According to r2SCAN, a Zn atom (bonded to 5 O; 3.54 Å from the defect) at an O vacancy (charge 0; the missing O was bonded to 2 In, 1 Ga and 1 Zn; nearest metals Ga at 1.5 Å, Zn at 2.2 Å, In at 2.3 Å, In at 2.8 Å and Ga at 3.3 Å) in a-InGaZnO4 (cooling rate 270 K/ps) (remark: such values missed their lab check; a learned potential made the glass; the sign means little, as η is near 1) has a nuclear quadrupole coupling constant C_Q of ⁶⁷Zn of 14.3 MHz and an EFG asymmetry parameter η of 0.93.